DFT results

Crystal; Space group; Case; Theory; Remark; Equilibrium activation enthalpy of vacancy-assisted diffusion, with its most stable site as the zero of energy [eV]
W; Im-3m; dissolved Ni; DFT-r2SCAN; this method missed its lab check on differences between solutes; 5.10
Rh; #225; Al solute; optB86b-vdW on r2SCAN geometries; the same calculation in r2SCAN missed its lab check on differences between solutes; 3.64
Re; #194; Ta solute; RPBE on r2SCAN geometries; the same calculation in r2SCAN missed its lab check on differences between solutes; 4.48
Ru; #194; Mo solute; optB86b-vdW on r2SCAN geometries; the same calculation in r2SCAN missed its lab check on differences between solutes; 5.18
Hf; #194; Cu solute; optB86b-vdW on r2SCAN geometries; the same calculation in r2SCAN missed its lab check on differences between solutes; 3.00
Ir; #225; Co solute; RPBE on r2SCAN geometries; the same calculation in r2SCAN missed its lab check on differences between solutes; 3.72